Simulation summary

r2SCAN meta-GGA run on α-pentalithium gallate finished: phonon free energy Fph(50 K) = 77 meV/atom, phonon free energy Fph(100 K) = 76 meV/atom, phonon free energy Fph(200 K) = 71 meV/atom, phonon free energy Fph(298 K) = 60 meV/atom, phonon free energy Fph(600 K) = -9 meV/atom, phonon free energy Fph(1000 K) = -154 meV/atom
r2SCAN meta-GGA run on SrMgPt (Pnma) finished: phonon free energy Fph(50 K) = 23 meV/atom, phonon free energy Fph(100 K) = 18 meV/atom, phonon free energy Fph(200 K) = -8 meV/atom, phonon free energy Fph(298 K) = -44 meV/atom, phonon free energy Fph(600 K) = -200 meV/atom, phonon free energy Fph(1000 K) = -466 meV/atom
r2SCAN meta-GGA run on Ca3P3N7 (P2/c) finished: phonon free energy Fph(50 K) = 92 meV/atom, phonon free energy Fph(100 K) = 91 meV/atom, phonon free energy Fph(200 K) = 84 meV/atom, phonon free energy Fph(298 K) = 70 meV/atom, phonon free energy Fph(600 K) = -2 meV/atom, phonon free energy Fph(1000 K) = -149 meV/atom
r2SCAN meta-GGA run on barium hexafluorostannate (R-3) finished: phonon free energy Fph(50 K) = 47 meV/atom, phonon free energy Fph(100 K) = 44 meV/atom, phonon free energy Fph(200 K) = 29 meV/atom, phonon free energy Fph(298 K) = 5 meV/atom, phonon free energy Fph(600 K) = -109 meV/atom, phonon free energy Fph(1000 K) = -318 meV/atom
r2SCAN+rVV10 run on SrLaAgTe2Se (Cmcm) finished: phonon free energy Fph(50 K) = 17 meV/atom, phonon free energy Fph(100 K) = 10 meV/atom, phonon free energy Fph(200 K) = -20 meV/atom, phonon free energy Fph(298 K) = -62 meV/atom, phonon free energy Fph(600 K) = -234 meV/atom, phonon free energy Fph(1000 K) = -522 meV/atom
r2SCAN meta-GGA run on Nb3VS6 (P6322) finished: phonon free energy Fph(50 K) = 51 meV/atom, phonon free energy Fph(100 K) = 50 meV/atom, phonon free energy Fph(200 K) = 41 meV/atom, phonon free energy Fph(298 K) = 22 meV/atom, phonon free energy Fph(600 K) = -73 meV/atom, phonon free energy Fph(1000 K) = -257 meV/atom
r2SCAN meta-GGA run on TlBS2 (R-3m) finished: phonon free energy Fph(50 K) = 53 meV/atom, phonon free energy Fph(100 K) = 48 meV/atom, phonon free energy Fph(200 K) = 29 meV/atom, phonon free energy Fph(298 K) = 1 meV/atom, phonon free energy Fph(600 K) = -121 meV/atom, phonon free energy Fph(1000 K) = -340 meV/atom
r2SCAN+U run on double perovskite lanthanum nickel manganite (P21/c) finished: phonon free energy Fph(50 K) = 60 meV/atom, phonon free energy Fph(100 K) = 59 meV/atom, phonon free energy Fph(200 K) = 49 meV/atom, phonon free energy Fph(298 K) = 31 meV/atom, phonon free energy Fph(600 K) = -60 meV/atom, phonon free energy Fph(1000 K) = -237 meV/atom
r2SCAN meta-GGA run on FeSbTe (P21/c) finished: phonon free energy Fph(50 K) = 30 meV/atom, phonon free energy Fph(100 K) = 26 meV/atom, phonon free energy Fph(200 K) = 7 meV/atom, phonon free energy Fph(298 K) = -23 meV/atom, phonon free energy Fph(600 K) = -158 meV/atom, phonon free energy Fph(1000 K) = -397 meV/atom
r2SCAN+rVV10 run on GeI2 (P63mc) finished: phonon free energy Fph(50 K) = 13 meV/atom, phonon free energy Fph(100 K) = 3 meV/atom, phonon free energy Fph(200 K) = -32 meV/atom, phonon free energy Fph(298 K) = -79 meV/atom, phonon free energy Fph(600 K) = -267 meV/atom, phonon free energy Fph(1000 K) = -578 meV/atom
r2SCAN meta-GGA run on palladium diphosphide (C2/c) finished: phonon free energy Fph(50 K) = 52 meV/atom, phonon free energy Fph(100 K) = 50 meV/atom, phonon free energy Fph(200 K) = 39 meV/atom, phonon free energy Fph(298 K) = 20 meV/atom, phonon free energy Fph(600 K) = -79 meV/atom, phonon free energy Fph(1000 K) = -267 meV/atom
r2SCAN meta-GGA run on Rh2(SeO3)3 (P63/m) finished: phonon free energy Fph(50 K) = 71 meV/atom, phonon free energy Fph(100 K) = 69 meV/atom, phonon free energy Fph(200 K) = 60 meV/atom, phonon free energy Fph(298 K) = 43 meV/atom, phonon free energy Fph(600 K) = -43 meV/atom, phonon free energy Fph(1000 K) = -211 meV/atom
r2SCAN meta-GGA run on wurtzite-derived Zn3WN4 finished: phonon free energy Fph(50 K) = 68 meV/atom, phonon free energy Fph(100 K) = 66 meV/atom, phonon free energy Fph(200 K) = 56 meV/atom, phonon free energy Fph(298 K) = 39 meV/atom, phonon free energy Fph(600 K) = -51 meV/atom, phonon free energy Fph(1000 K) = -224 meV/atom
r2SCAN meta-GGA run on Ba3Nb16O23 (Cmmm) finished: phonon free energy Fph(50 K) = 60 meV/atom, phonon free energy Fph(100 K) = 59 meV/atom, phonon free energy Fph(200 K) = 50 meV/atom, phonon free energy Fph(298 K) = 32 meV/atom, phonon free energy Fph(600 K) = -57 meV/atom, phonon free energy Fph(1000 K) = -233 meV/atom
r2SCAN+U run on Cu2NiGeO4 (P2/m) finished: phonon free energy Fph(50 K) = 67 meV/atom, phonon free energy Fph(100 K) = 65 meV/atom, phonon free energy Fph(200 K) = 56 meV/atom, phonon free energy Fph(298 K) = 39 meV/atom, phonon free energy Fph(600 K) = -49 meV/atom, phonon free energy Fph(1000 K) = -220 meV/atom
r2SCAN meta-GGA run on BaRhGe3 (I4mm) finished: phonon free energy Fph(50 K) = 24 meV/atom, phonon free energy Fph(100 K) = 19 meV/atom, phonon free energy Fph(200 K) = -3 meV/atom, phonon free energy Fph(298 K) = -37 meV/atom, phonon free energy Fph(600 K) = -186 meV/atom, phonon free energy Fph(1000 K) = -443 meV/atom
r2SCAN+rVV10 run on Ba5Bi3O (I4/mcm) finished: phonon free energy Fph(50 K) = 16 meV/atom, phonon free energy Fph(100 K) = 6 meV/atom, phonon free energy Fph(200 K) = -29 meV/atom, phonon free energy Fph(298 K) = -75 meV/atom, phonon free energy Fph(600 K) = -261 meV/atom, phonon free energy Fph(1000 K) = -567 meV/atom
r2SCAN+U+rVV10 run on VBr2 (P-3m1) finished: phonon free energy Fph(50 K) = 27 meV/atom, phonon free energy Fph(100 K) = 22 meV/atom, phonon free energy Fph(200 K) = 1 meV/atom, phonon free energy Fph(298 K) = -32 meV/atom, phonon free energy Fph(600 K) = -176 meV/atom, phonon free energy Fph(1000 K) = -427 meV/atom
r2SCAN meta-GGA run on TmNbO4 (C2/c) finished: phonon free energy Fph(50 K) = 68 meV/atom, phonon free energy Fph(100 K) = 67 meV/atom, phonon free energy Fph(200 K) = 57 meV/atom, phonon free energy Fph(298 K) = 41 meV/atom, phonon free energy Fph(600 K) = -46 meV/atom, phonon free energy Fph(1000 K) = -216 meV/atom
r2SCAN+rVV10 run on YBiS3 (P21/m) finished: phonon free energy Fph(50 K) = 32 meV/atom, phonon free energy Fph(100 K) = 28 meV/atom, phonon free energy Fph(200 K) = 8 meV/atom, phonon free energy Fph(298 K) = -22 meV/atom, phonon free energy Fph(600 K) = -157 meV/atom, phonon free energy Fph(1000 K) = -395 meV/atom
r2SCAN meta-GGA run on Cu2InO4 (I41/a) finished: phonon free energy Fph(50 K) = 65 meV/atom, phonon free energy Fph(100 K) = 64 meV/atom, phonon free energy Fph(200 K) = 55 meV/atom, phonon free energy Fph(298 K) = 39 meV/atom, phonon free energy Fph(600 K) = -46 meV/atom, phonon free energy Fph(1000 K) = -215 meV/atom
r2SCAN+U run on Sr3MnTiO7 (I4mm) finished: phonon free energy Fph(50 K) = 58 meV/atom, phonon free energy Fph(100 K) = 57 meV/atom, phonon free energy Fph(200 K) = 47 meV/atom, phonon free energy Fph(298 K) = 29 meV/atom, phonon free energy Fph(600 K) = -64 meV/atom, phonon free energy Fph(1000 K) = -244 meV/atom
r2SCAN meta-GGA run on LaCo2As2 (I4/mmm) finished: phonon free energy Fph(50 K) = 31 meV/atom, phonon free energy Fph(100 K) = 27 meV/atom, phonon free energy Fph(200 K) = 8 meV/atom, phonon free energy Fph(298 K) = -22 meV/atom, phonon free energy Fph(600 K) = -156 meV/atom, phonon free energy Fph(1000 K) = -393 meV/atom
r2SCAN meta-GGA run on Li4Al3Ge3O12Cl (P-43n) finished: phonon free energy Fph(50 K) = 79 meV/atom, phonon free energy Fph(100 K) = 78 meV/atom, phonon free energy Fph(200 K) = 70 meV/atom, phonon free energy Fph(298 K) = 56 meV/atom, phonon free energy Fph(600 K) = -21 meV/atom, phonon free energy Fph(1000 K) = -176 meV/atom